{"formula": "tetragonal Sc₃In₂N₅", "sg": "I4/mmm", "case": "biaxial ε_∥ = +0.5%, (001) plane", "xc": "HSE", "calculated bandgap energy [eV]": 1.40}
{"formula": "InGa2AlSb4", "sg": "Cm", "case": "+1.5% uniaxial strain along [100], other dimensions held", "xc": "MACE-MPA-0 (machine-learned potential)", "strain energy [meV/atom]": 1.939, "uniaxial tensile stress (negative in compression) [GPa]": 1.307}